With DFT (r2SCAN), we obtain for kesterite Ag₂ZnGeS₄ (elements: Ge and Zn) a formation energy E_f of the most favorable Ge–Zn swap defect of 1.34 eV.